Calculated properties

| Crystal | Space group | Method | Remark | Result | experimental value |
|---|---|---|---|---|---|
| Mn3 S12 Sb4 Sm2 | C2/m, No. 12 | HSEsol | 4f levels left out | calculated band gap 1.56 eV | optical gap 1.5 eV |
| yttrium scandium aluminum garnet | Ia-3d, No. 230 | SCAN | - | E_f -3.75 eV atom⁻¹ | - |